Simulation summary

## BaAuGaSe3 (P4cc)
r2SCAN results
ρ: 6.47 g/cm3
energy above the convex hull of competing phases: 12 meV/atom
E_coh per atom: 3.81 eV per atom

## ZnGa2As2 (P-3m1)
r2SCAN+rVV10 results
formation energy: -0.31 eV per atom

## Bi2Ge2S5 (P21/m)
r2SCAN+rVV10 results
atomic volume: 22.8 Å³ per atom

## NaAg(NO3)F (P212121)
HSE06 results
calculated direct band gap: 4.12 eV